Computed values

With DFT (PBEsol), we obtain for rhombohedral LiIn in R$\bar{3}$m, rhombohedral a near-Fermi-level density of states (DOS, window half-width ≈ 0.2 eV) of 0.466 states/eV per atom and a relative total energy (Fd$\bar{3}$m phase taken as zero) of 114.9 meV atom⁻¹.
When SiO2 (amorphous) is measured, the electron mass is 0.5 m_e (film, tunnelling effective mass, thermally grown thin oxide, Fowler-Nordheim tunnelling). Calculations on orthorhombic tridymite (SiO2) in C2221 (+2% uniaxial strain along [010]) with DFT (PBE) yield an effective mass of electrons of 0.56 m0.